Within r2SCAN+rVV10, the reaction O-Hf(NEtMe)3* + O3 → O-Hf(NEtMe)2(NMeCHMe-OOOH)* (oxidant's insertion; following O-H* + Hf(NEtMe)4 → O-Hf(NEtMe)3* + HNEtMe; the grafted Hf is bonded to two O of the surface) on monoclinic HfO2(-111) with hydroxyl coverages of 2.3 OH/nm² (terminal) and 2.3 OH/nm² (bridging) (1.31 nm² cell) (remark: not checked against measurements; an electron probably moves on adsorption; its electronic state is in doubt; other bonds change too; the surface has already gained unpaired spins) is found to have a pre-reaction adsorption energy, negative when bound of -1.76 eV. The reaction H2O(g) + H* → OH* + H2(g) (exchange with a surface group; the molecule's H atom bonds to the surface group's H atom, and the rest of the molecule stays on the surface) at a surface Ga atom on GaN(0001) with adsorbed H (H on three top atoms in four, 1.05 nm² cell) was studied in r2SCAN+rVV10 (remark: not checked against measurements), where its pre-reaction adsorption energy, negative when bound equals -1.41 eV, its reaction energy ΔE, separated reactants → separated products equals -0.45 eV, its reaction energy ΔE, separated reactants → adsorbed products (before desorption) equals -0.67 eV and its energy of desorption of the gaseous product equals 0.23 eV. The reaction SiH4(g) → SiH3* + H* (dissociative adsorption) at two top atoms that surface each other across a trough (bare Si and bare Si) on otherwise H-covered Si(110) (1.25 nm² cell) was studied in r2SCAN+rVV10 (remark: not checked against measurements), where its pre-reaction adsorption energy, negative when bound equals -0.18 eV and its energy of the product relative to the separated reactants equals -2.36 eV. Within HSE06-D3(BJ)//r2SCAN+rVV10, the reaction N-H* + Hf(MeCp)2Me(OMe) → N-Hf(MeCp)2(OMe)* + CH4 (first ligand exchange) on β-Si3N4(0001), surface coverage 6.0 NH2 nm⁻² and 6.0 NH nm⁻² (1.50 nm² cell) (remark: not checked against measurements) is found to have a pre-reaction adsorption energy, negative when bound of -0.83 eV, a reaction energy ΔE, separated reactants → separated products of -1.32 eV, a reaction energy at the most stable site found, from separated reactants to separated products of -1.48 eV, a reaction energy ΔE, separated reactants → adsorbed products (before desorption) of -1.51 eV and an energy of desorption of the gaseous product of 0.19 eV. Within rev-vdW-DF2//r2SCAN+rVV10, the etch step (*C)3SiH + H2O(g) → (*C)3Si(OH) + H2(g) (H2O replacing H) on H-terminated 4H-SiC(0001) (one H per surface Si atom) (0.98 nm² cell) (remark: not checked against measurements; on the hexagonally stacked one of this polytype's two terraces) is found to have an initial-state adsorption energy E_ad (negative for binding) of -0.10 eV, an overall reaction energy (isolated reactants to isolated products) of -0.88 eV, an energy of the adsorbed products relative to the separated reactants of -0.93 eV and a desorption energy E_des of the volatile product of 0.05 eV. Within r2SCAN+rVV10, the etch step (*Ge)2SiCl2 + HCl(g) → (*Ge)SiCl3 + *GeH (HCl breaking the Si-Ge back bond; once the site has reacted with 1 Cl2) on (2×1) Si0.5Ge0.5(100) with one chlorine atom chemisorbed on each atom of the surface dimers (at the Si that starts bonded to Cl at 2.03, Cl at 2.09, Ge at 2.37 and Ge at 2.43 Å, whose 2.37 Å bond breaks, 1.22 nm² cell) (remark: not checked against measurements; includes the strain of a crowded layer; one random arrangement of the alloy) is found to have an initial-state adsorption energy E_ad (negative for binding) of -0.20 eV and a reaction energy at the most favourable site found (product relative to separated reactants) of -1.05 eV. The reaction SiH3CH3(g) → SiH2CH3* + H* (dissociative adsorption) at neighbouring atoms of two dimers in one row (bare Ge and bare Ge) on clean Ge(001)-2×1 (2.56 nm² cell) was studied in RPBE//r2SCAN+rVV10 (remark: not checked against measurements), where its pre-reaction adsorption energy, negative when bound equals 0.09 eV and its energy of the product relative to the separated reactants equals -0.58 eV. The ligand transfer F* + BCl3 → Cl* + BFCl2, which hands Cl to a top In atom (originally bonded to 6 F) on (01-12) surface of InF3 (1.17 nm² cell) was studied in ωB97M-V//r2SCAN+rVV10 (remark: not checked against measurements), where its binding energy of the reactant on the surface before reaction (negative if bound) equals -1.14 eV, its overall reaction energy, separated reactants to separated products equals -0.95 eV, its reaction energy before product desorption, relative to the separated reactants equals -1.26 eV and its ΔE_des of the gaseous product equals 0.31 eV. The etch step (*O)3SiF + SF4(g) → (*O)2SiF2 + *OSF3 (SF4 breaking the Si-O back bond) on α-cristobalite SiO2(101) surface with 4.9 single silanols/nm² (1.63 nm² cell) was studied in rev-vdW-DF2//r2SCAN+rVV10 (remark: not checked against measurements), where its initial-state adsorption energy E_ad (negative for binding) equals -0.52 eV and its E(product) − E(separated reactants) equals 0.65 eV. The reaction MoO2Cl2 → MoO2Cl* + Cl* (dissociative adsorption) on bare Ag(111) (1.15 nm² cell) was studied in rev-vdW-DF2//r2SCAN+rVV10 (remark: not checked against measurements), where its pre-reaction adsorption energy, negative when bound equals -0.49 eV and its energy of the product relative to the separated reactants equals -0.48 eV. Within rev-vdW-DF2//r2SCAN+rVV10, the reaction O-H* + ZrCp(NMe2)3 → O-Zr(C5H5)(NMe2)2* + HNMe2 (first ligand exchange) on hydroxyl-terminated hexagonal La2O3(0001) with a surface OH density of 10.0 nm⁻² (1.20 nm² cell) (remark: not checked against measurements) is found to have a pre-reaction adsorption energy, negative when bound of -1.12 eV, a reaction energy ΔE, separated reactants → separated products of -1.13 eV, a reaction energy at the most stable site found, from separated reactants to separated products of -1.63 eV, a reaction energy ΔE, separated reactants → adsorbed products (before desorption) of -1.57 eV and an energy of desorption of the gaseous product of 0.44 eV. The reaction SiH4(g) → SiH3* + H* (dissociative adsorption) at the two atoms of one dimer (bare Si and bare Si) on clean Si(001)-2×1, with one Sb atom just under the site (2.36 nm² cell) was studied in rev-vdW-DF2//r2SCAN+rVV10 (remark: not checked against measurements), where its pre-reaction adsorption energy, negative when bound equals -0.32 eV and its energy of the product relative to the separated reactants equals -1.79 eV. Within ωB97M-V//r2SCAN+rVV10, the ligand transfer O* + Hacnac → O-H* + acnac* (acnac = 4-iminopent-2-en-2-olate), which hands acnac to a top Zn atom (originally bonded to 3 O) on clean w-ZnO(10-10) (1.34 nm² cell) (remark: not checked against measurements) is found to have a binding energy of the reactant on the surface before reaction (negative if bound) of -1.82 eV, an E(product) − E(separated reactants) of -1.72 eV and a reaction energy (from the separated reactants to the product, in the surface's lowest form found) of -2.23 eV. Within RPBE//r2SCAN+rVV10, the reaction NH3(g) + CH3* → NH2* + CH4(g) (exchange with a surface group; the molecule's H atom bonds to the surface group's C atom, and the rest of the molecule stays on the surface) at a surface Sc atom next to Ga on GaN(0001) surface with spectator H adatoms away from the reaction site (H on three top atoms in four, a neighbouring Ga bears H, 1.05 nm² cell) (remark: not checked against measurements) is found to have a pre-reaction adsorption energy, negative when bound of -1.23 eV, a reaction energy ΔE, separated reactants → separated products of -2.03 eV, a reaction energy ΔE, separated reactants → adsorbed products (before desorption) of -1.87 eV and an energy of desorption of the gaseous product of -0.17 eV. Within r2SCAN+rVV10, the reaction O-H* + MoO2Cl2 → O-MoO2Cl* + HCl (first ligand exchange) on hydroxylated anatase TiO2(001), with 4.7 terminal OH per nm² (1.28 nm² cell) (remark: not checked against measurements; a more strongly bound state lies off this path) is found to have a pre-reaction adsorption energy, negative when bound of -0.94 eV. The reaction H2(g) + CH3* → H* + CH4(g) (exchange with a surface group; the molecule's H atom bonds to the surface group's C atom, and the rest of the molecule stays on the surface) at a surface In atom on InN(0001) surface with spectator H adatoms away from the reaction site (H on three top atoms in four, a neighbouring In bears H, 1.30 nm² cell) was studied in HSE06-D3(BJ)//r2SCAN+rVV10 (remark: not checked against measurements), where its pre-reaction adsorption energy, negative when bound equals -0.20 eV, its reaction energy ΔE, separated reactants → separated products equals -0.24 eV, its reaction energy ΔE, separated reactants → adsorbed products (before desorption) equals -0.63 eV and its energy of desorption of the gaseous product equals 0.39 eV. Within r2SCAN+rVV10, the reaction SiH4(g) → SiH3* + H* (dissociative adsorption) at the two atoms of one dimer (bare Si and bare Si) on clean Si(001)-(2×1) with one Sn substituted at the closest like top-layer site that is not bonded to the reaction site (2.36 nm² cell) (remark: not checked against measurements) is found to have a pre-reaction adsorption energy, negative when bound of -0.37 eV and an energy of the product relative to the separated reactants of -2.21 eV. Within RPBE//r2SCAN+rVV10, the reaction Ga(CH3)3(g) + NH2* → NH(Ga(CH3)2)* + CH4(g) (exchange with a surface group; the two bonds swap partners) at a surface Al atom on otherwise H-covered AlN(0001) (H on three top atoms in four, a neighbouring Al bears H, 1.00 nm² cell) (remark: not checked against measurements; the surface rearranged as it relaxed) is found to have a pre-reaction adsorption energy, negative when bound of 0.29 eV, a reaction energy ΔE, separated reactants → separated products of -0.73 eV, a reaction energy ΔE, separated reactants → adsorbed products (before desorption) of -0.57 eV and an energy of desorption of the gaseous product of -0.15 eV. The ligand transfer F* + TiCl4 → Cl* + TiFCl3, which hands Cl to a top Ga atom (originally bonded to 3 F and 2 O) on fluorinated β-Ga2O3(010) with 11.6×10¹⁴ F/cm² (1.37 nm² cell) was studied in rev-vdW-DF2//r2SCAN+rVV10 (remark: not checked against measurements; the surface is metastable, as it has a lower form), where its binding energy of the reactant on the surface before reaction (negative if bound) equals -1.14 eV, its overall reaction energy, separated reactants to separated products equals -0.59 eV, its reaction energy before product desorption, relative to the separated reactants equals -1.47 eV and its ΔE_des of the gaseous product equals 0.88 eV. Within rev-vdW-DF2//r2SCAN+rVV10, the reaction O-AlMe(OiPr)* + H2O → O-Al(OH)(OiPr)* + CH4 (co-reactant's ligand exchange; following O-H* + AlMe2(OiPr) → O-AlMe(OiPr)* + CH4; the grafted Al is bonded to one O and one OH of the surface) on hydroxyl-covered α-Al2O3(0001) surface bearing 15.3 bridging OH groups nm⁻² (1.37 nm² cell) (remark: not checked against measurements) is found to have a pre-reaction adsorption energy, negative when bound of -0.77 eV, a reaction energy ΔE, separated reactants → separated products of -1.48 eV, a reaction energy ΔE, separated reactants → adsorbed products (before desorption) of -1.69 eV and an energy of desorption of the gaseous product of 0.21 eV. The reaction BH3(g) → BH2* + H* (dissociative adsorption) at the two atoms of one dimer (bare Si and bare Si) on clean Si(001)-2×1, with one P atom in the nearest like top site that isn't bonded to the site (2.36 nm² cell) was studied in rev-vdW-DF2//r2SCAN+rVV10 (remark: not checked against measurements), where its pre-reaction adsorption energy, negative when bound equals -1.98 eV and its energy of the product relative to the separated reactants equals -1.98 eV. The reaction NH3(g) + CH3* → NH2* + CH4(g) (exchange with a surface group; the molecule's H atom bonds to the surface group's C atom, and the rest of the molecule stays on the surface) at a surface Ga atom on otherwise hydrogen-terminated GaN(0001) surface with one substitutional aluminum atom on the nearest same-sublattice top-layer site not bonded to the reaction site (H on three top atoms in four, a neighbouring Ga bears H, 1.05 nm² cell) was studied in HSE06-D3(BJ)//r2SCAN+rVV10 (remark: not checked against measurements), where its pre-reaction adsorption energy, negative when bound equals -2.01 eV, its reaction energy ΔE, separated reactants → separated products equals -0.77 eV and its reaction energy ΔE, separated reactants → adsorbed products (before desorption) equals -0.63 eV. The reaction GeH4(g) → GeH3* + H* (dissociative adsorption; GeH3 goes to the Ge atom and H to the Si atom) at the two atoms of one dimer (bare Si and bare Ge) on adsorbate-free Si0.75Ge0.25(001)-(2×1) with its in-plane lattice constrained to that of Si (−1.0%) (2.36 nm² cell) was studied in RPBE//r2SCAN+rVV10 (remark: not checked against measurements; one random arrangement of the alloy), where its pre-reaction adsorption energy, negative when bound equals 0.08 eV and its reaction energy relative to the separated reactants, product at the best site found equals -1.35 eV. The ligand transfer F* + SiHCl(CH3)2 → Cl* + SiHF(CH3)2, which hands Cl to a top Ga atom (originally bonded to 5 F) on GaF3(01-12) at its fivefold site (2.01 nm² cell) was studied in ωB97M-V//r2SCAN+rVV10 (remark: not checked against measurements), where its binding energy of the reactant on the surface before reaction (negative if bound) equals -1.14 eV and its reaction energy before product desorption, relative to the separated reactants equals -1.40 eV.